| crystal | symmetry | case | method | remark | near-Fermi-level density of states (DOS, window half-width ≈ 0.4 eV) [states/eV per atom] |
|---|---|---|---|---|---|
| platinum palladium silicide (PtPdSi$_2$) | Pmc2$_1$ | point defect Ge$_{Si}$ (next to 2 Pd, 4 Pt and 2 Si), 25% Ge | DFT (PBEsol) | - | 0.259 |
| Sc4AgZnGa2 | R-3m | neutral Sc-on-Ga antisite, 32-atom cell | r2SCAN+SOC | - | 0.846 |
| strontium zinc aluminum germanide (Sr$_2$Zn$_4$AlGe$_3$) | P$\bar{4}$m2 | point defect V$_{Zn}^{0}$ (site 3 of 3), 30-atom cell | BEEF-vdW | doubtful | 0.280 |
| SrYGa | P4/nmm | - | r2SCAN+SOC | - | 0.463 |